Calculated properties

crystal & system & theory & remark & Sn 3d5/2 XPS peak position on a binding-energy scale zeroed at the adsorbate-free surface's vacuum level and calibrated with one measured line [eV] \\
\hline
α-cristobalite SiO2(101) with 4.9 single silanols per nm² & Sn atom (in C4H14N3Sn; bonded to 3 N, and to O of the surface) of the adsorbed product of the step O-Sn(NMe2)3* + NH3 → O-Sn(NH2)(NMe2)2* + HNMe2 (earlier: Sn(NMe2)4 binds at O-H and loses NMe2 as HNMe2), coverage 0.61 per nm² & HSE06 ΔSCF on r²SCAN+rVV10 geometries & its lab check passed, but had no case like this; its calibration, in a metal, may not carry over; the product may have lower forms & 492.84 \\